Calculated properties

crystal & space group & case & functional & remark & E$_{form}$ [eV per atom] \\
\hline
C$_{24}$H$_{15}$PF$_{6}$O$_{8}$S$_{8}$ & P$\bar{1}$ & - & rVV10 & - & -0.5 \\
PtCd7 & Fm-3m & - & SevenNet-l3i5 (machine-learned potential) & - & -0.1 \\
PdAg2Te & Cmcm & - & MACE-MPA-0 (machine-learned potential) & - & -0.1 \\
Ca$_{2}$SbH & P4/nmm & - & r²SCAN & - & -1.0 \\
NbMoSe$_{4}$ & Cmm2 & - & HSE & doubtful: it includes the strain energy of another functional's geometry & -0.8 \\
LiAu2Al & Fm-3m & - & DFT-LDA & - & -0.6 \\
RbAuF$_{6}$ & R$\bar{3}$m & - & optB88-vdW & - & -1.6 \\
CaC$_{2}$N$_{2}$S$_{2}$ & C2/c & - & HSE & - & -0.5 \\
TaCoRuAl$_{5}$ & Pmm2 & - & GGA-PBEsol & - & -0.3 \\
CuAgAl$_{2}$S$_{3}$Te & P1 & P1-ordered, unlike-pair fraction 50% & r²SCAN & - & -0.7 \\
Co5Ni3Cu2 & Amm2 & - & SevenNet-l3i5 (machine-learned potential) & - & 0.0 \\
Nb2W3Mo4 & P-3m1 & - & r²SCAN & - & -0.1 \\